DFT-LDA gives an isolated sheet of ReS₆TaW (space group Cm, no. 8) (1 monolayer) a theoretical bandgap of 1.3 eV.
rev-vdW-DF2 gives a Li dopant on a Pd site (Li_{Pd}) in AgMgPd₂ (space group P4/mmm, no. 123) (1/16 substitution) (remark: doubtful: it includes the strain energy of another functional's geometry) a substitution energy of -0.1 eV.
DFT (PBEsol) gives a neutral V-on-Fe antisite in VRuFePt (space group Pmmm) (32-atom cell) (remark: doubtful) a D(E) averaged from about 0.4 eV below to about 0.4 eV above EF of 0.888 states/eV per atom, a spin polarisation in the vicinity of the Fermi level of -15.98 %, a cell spin magnetic moment of 8.771 μB and a largest single-site spin moment (m_max) of 1.915 μB.
DFT (PBEsol) gives a neutral vacancy on the Ag sublattice (V_{Ag}) (site 1 of 3) in Ag₅BiSc₆ (space group Immm, no. 71) (24-atom cell, chemical potentials of the pure elements) (remark: doubtful: it relaxed to a cell whose proportions differ from the given one's by over 8%) a formation enthalpy of 1.4 eV.
HSE06 hybrid DFT gives CoCu₂Ni (space group R3m, no. 160) (remark: doubtful: it includes the strain energy of another functional's geometry) a ΔHf of 0.0 eV per atom.
HSE06+D3(BJ) predicts that Bi₂In₂STe₅ (space group Pm, no. 6) has a ΔHf of -0.3 eV per atom.
PET-OMat-S (machine-learned potential) predicts that a Mg dopant on a Co site (Mg_{Co}) in CoGeTi (space group P31m, no. 157) (1/9 substitution) has a substitution energy of 0.9 eV.
HSE06 hybrid DFT predicts that a S dopant on a Se site (S_{Se}) (site 1 of 4) in Ga₂Se₆Zn₃ (space group R3, no. 146) (1/18 substitution) has a theoretical widest band gap in the vicinity of the Fermi level of 2.276 eV and a theoretical energy gap between occupied and unoccupied states of 2.276 eV.
DFT (PBEsol) predicts that orthorhombic gadolinium indate has a theoretical bandgap of 2.7 eV.
BEEF-vdW gives AlGa₂Ni₆Y₆ (space group Immm, no. 71) a D(E) averaged from about 0.4 eV below to about 0.4 eV above EF of 0.787 states/eV per atom.
DFT (PBEsol) predicts that the (10-10) surface of NbMoSi (space group P-62m) (6.0 Å film) has a surface formation energy of 3.0 J m-2.
HSE06 hybrid DFT predicts that a Ga dopant on a Si site (Ga_{Si}) (site 5 of 8) in ordered Si₀.₅Ge₀.₃₁₂₅Sn₀.₁₈₇₅ (space group P3m1, no. 156) (1/24 substitution) has a theoretical widest band gap in the vicinity of the Fermi level of 0.231 eV and a theoretical energy gap between occupied and unoccupied states of 0.000 eV.